formula; symmetry; system; method; result
GaSe (gallium(II) selenide); -; two-dimensional (2D) nanosheet; DFT-PBEsol; mean electron mass 0.15 m_e
orthorhombic ZrP2S6; No. 43; -; DFT-PBEsol; hole mass (harmonic mean over directions) 1.446 m_e
tetragonal AlRhNiCo; No. 119; -; DFT-PBE; "density of states within about 0.2 eV of the Fermi level 0.998 states/eV per atom; mean Fermi velocity 2.615 10⁵ m/s; spin polarisation near the Fermi level -46.65 %; largest spin moment on one atom 1.247 μB"
rhombohedral LiBiO3 (lithium bismuthate); No. 167; ε_biax = -3% in the (0001) plane; DFT-PBEsol; volume 11.6 Å³/atom
trigonal ZnCdMgSe3; No. 156; -; MS2; calculated smallest direct gap 1.410 eV
tetragonal SnCs2GeI6; No. 83; -; WC; volume 43.1 Å³/atom
orthorhombic Ba2OI2; No. 65; under uniaxial strain of -2% in the [010] direction; WC; "energy relative to the unstrained cell 1.156 meV/atom; uniaxial stress, positive in tension -0.552 GPa"
cubic LuCs3Br6; No. 225; at 0.5 GPa; DFT (r2SCAN); volume 44.1 Å³/atom